RbCuMn2Cl7 (I-4m2) by r2SCAN+U => magnetic moment 0.82 Bohr magnetons per atom
FePd12Sb3 (P4/mmm) by r2SCAN => magnetic moment 0.25 Bohr magnetons per atom
Ta6MnRu (I4/mmm) by r2SCAN => magnetic moment 0.00 Bohr magnetons per atom
Li6CuB4O10 (P1) by r2SCAN => magnetic moment 0.05 Bohr magnetons per atom
BaNiPuO6 (P21/c) by r2SCAN+U => magnetic moment 0.11 Bohr magnetons per atom
Hf2Co2Ni5 (C2/m) by r2SCAN => magnetic moment 0.00 Bohr magnetons per atom
Fe5O3F7 (C2) by r2SCAN+U => magnetic moment 0.20 Bohr magnetons per atom
SrCaNi3 (P3m1) by r2SCAN+rVV10 => magnetic moment 0.12 Bohr magnetons per atom
CeBr2F (R3m) by r2SCAN+rVV10 => magnetic moment 0.25 Bohr magnetons per atom
K2PaTiTe4 (P2/m) by r2SCAN+rVV10 => magnetic moment 0.00 Bohr magnetons per atom
NiPt3 (C2/m) by r2SCAN => magnetic moment 0.46 Bohr magnetons per atom
RbK2RuO4 (I-4) by r2SCAN => magnetic moment 0.00 Bohr magnetons per atom